Computed values

At the r2SCAN level, CoNaAsO4 [R-3, #148] shows a calculated gap between filled and empty bands at the mesh's k-points, which can be wider than the band gap (0 if under 0.1 eV) of 1.27 eV. At the r2SCAN level, V2SrBa2O8 [R3m, #160] shows a calculated gap between filled and empty bands at the mesh's k-points, which can be wider than the band gap (0 if under 0.1 eV) of 3.88 eV. According to r2SCAN, MnMgB3O7 [Cmme, #67] has a calculated gap between filled and empty bands at the mesh's k-points, which can be wider than the band gap (0 if under 0.1 eV) of 0.24 eV. At the PBE level, Dy3FeGe2 [Pnma] (remark: 4f levels left out) shows a calculated gap between filled and empty bands at the mesh's k-points, which can be wider than the band gap (0 if under 0.1 eV) of 0.00 eV. According to r2SCAN, Co3LiCs2F12 [C2/m, #12] has a calculated gap between filled and empty bands at the mesh's k-points, which can be wider than the band gap (0 if under 0.1 eV) of 1.24 eV. At the r2SCAN level, Ni5LiO5F [P4/mmm, #123] shows a calculated gap between filled and empty bands at the mesh's k-points, which can be wider than the band gap (0 if under 0.1 eV) of 2.22 eV. At the r2SCAN level, SnV2HfO8 [I-42m, #121] shows a calculated gap between filled and empty bands at the mesh's k-points, which can be wider than the band gap (0 if under 0.1 eV) of 0.00 eV. At the r2SCAN level, Cr4NdLa3O12 [Pm, #6] (remark: 4f levels left out) shows a calculated gap between filled and empty bands at the mesh's k-points, which can be wider than the band gap (0 if under 0.1 eV) of 2.33 eV. At the PBE+U level, Pb2CoCa7O12 [C2, #5] shows a calculated gap between filled and empty bands at the mesh's k-points, which can be wider than the band gap (0 if under 0.1 eV) of 1.38 eV. At the PBE+U level, warwickite Fe2BO4 [Pnma, #62] shows a calculated gap between filled and empty bands at the mesh's k-points, which can be wider than the band gap (0 if under 0.1 eV) of 1.06 eV. At the PBE+U level, Co2LaGd2 [R-3, #148] shows a calculated gap between filled and empty bands at the mesh's k-points, which can be wider than the band gap (0 if under 0.1 eV) of 0.00 eV. According to PBE+U, FeBa2As2O8 [C2/m, #12] has a calculated gap between filled and empty bands at the mesh's k-points, which can be wider than the band gap (0 if under 0.1 eV) of 3.10 eV.